When a (112̄0) slab of GaSrSiH (space group P3m1) (8.3 Å thick) is calculated with TASK, the theoretical E_g^dir is 1.152 eV.